First-principles data

| crystal | space group | case | functional | result |
|---|---|---|---|---|
| CuIn₃Sc₁₂ | #123 | Pb dopant on an In site (PbIn) (site 1 of 2), 1 of 6 replaced | DFT (PBEsol) | unit-cell parameter a 4.449 Å; c 17.49 Å; average nearest-neighbor distance at the 12-coordinate dopant site 3.168 Å; volumetric strain based on volume per atom 0.315 % |
| GeLa₂Ni₂Si(112̄0) slab | #187 | 8.1 Å thick film | hybrid DFT (HSE06) | D(E) averaged from about 0.2 eV below to about 0.2 eV above EF 0.761 states/eV per atom |